1. MgO in Fm-3m, Cr on Mg's site, charge +1, spin 3/2, about Oh symmetry, nucleus: Mg with 6 O at 2.08 to 2.12 Å, 2.99 Å from the atom with the most spin, mean of 12 alike: HSE06 hybrid DFT (remark: the isotropic part lacks core polarization) ²⁵Mg principal hyperfine coupling constant of smallest magnitude -0.16 MHz, intermediate-magnitude principal value of the ²⁵Mg hyperfine tensor -0.16 MHz, ²⁵Mg HFC principal component Aii (largest in magnitude) -0.69 MHz